First-principles data

Crystal & Space group & System & Method & Result \\
\hline
cubic barium titanate & Pm-3m & +1.6% biaxial strain in the (001) plane, other dimensions held & rigid-ion Morse (force field) & energy relative to the unstrained cell 6.936 meV/atom; mean in-plane stress, positive in tension 5.185 GPa \\
orthorhombic SiGe$_9$ & Imm2 & - & SCAN & formation energy 0.01 eV/atom \\